{"formula": "Ba5ScNb15O23F2", "sg": "I4mm, no. 107", "xc": "r2SCAN meta-GGA", "mean surface energy of the equilibrium shape [J/m²]": 0.68, "share of the equilibrium shape on its main form of face [%]": 65, "flatness of the equilibrium shape": 3.78, "elongation of the equilibrium shape": 1, "sphericity of the equilibrium shape": 0.66, "formation energy of a 5 nm particle [eV per atom]": -2.644}